Hf on nitride planes Al·Al·Al·Ga·Al·Al·Ga·Al·Al·Ga·Al·Al on GaN at −1% strain, In in channel plane 2; DFT-PBEsol (remark: planes in order from the GaN); sheet density: 21.7 10¹²/cm²; mean barrier height: 1.25 eV; least buckling of a nitride plane: 0.58 Å; depth of the electron gas: 3.58 Å; subband splitting: 0.938 eV
NbN/AlN/GaN heterostructure under −2.4% strain with seven AlN monolayers and In in monolayer 4 of the channel; PBE (remark: planes in order from the GaN); sheet density: 18.3 10¹²/cm²; mean barrier height: 1.85 eV; least buckling of a nitride plane: 0.61 Å; depth of the electron gas: 8.20 Å; subband splitting: 1.19 eV
TiC/AlN (14 ML)/GaN at −2.4% strain with In in channel layer 3; PBE (remark: planes in order from the GaN); sheet density: 18.9 10¹²/cm²; mean barrier height: 2.41 eV; least buckling of a nitride plane: 0.61 Å; depth of the electron gas: 5.98 Å; subband splitting: 1.16 eV
NbC on nitride planes Al·Al·Al·Al·Al·Al·Al·Al·Al·Al on GaN at −2.4% strain, In in channel plane 3; PBE (remark: planes in order from the GaN); sheet density: 18.1 10¹²/cm²; mean barrier height: 2.13 eV; least buckling of a nitride plane: 0.61 Å; depth of the electron gas: 5.99 Å; subband splitting: 1.16 eV